Calculated properties

[r²SCAN+rVV10//rev-vdW-DF2] the reaction CH3C(O)O* + O* → CH2C(O)O* + OH* on Ru(10-11) (remark: the same calculation in rev-vdW-DF2 missed its lab check): transition-state energy relative to the separately adsorbed reactants = 1.43 eV
[optB88-vdW//rev-vdW-DF2] reaction Mo(C6H6)2* + O* → Mo(C6H6)* + cyclo[CH(O)CHCHCHCHCH]* on Mo(110) precovered with 9.1 O per nm², 1.75 nm² cell (remark: the same calculation in rev-vdW-DF2 missed its lab check on clean surfaces' barriers; the barrier may be far too high, as the path may not begin at the reactant's lowest pose; a lower path, on which other bonds change too, may exist; DFT didn't follow the whole path): transition-state energy relative to the separately adsorbed reactants = 1.52 eV
[r²SCAN+rVV10//rev-vdW-DF2] elementary step CCHCHCHCHC* + O* → CCHCHCCHC* + OH* on Rh(111) (remark: the same calculation in rev-vdW-DF2 missed its lab check; the slab's lower magnetic state isn't used): transition-state energy relative to the separately adsorbed reactants = 1.50 eV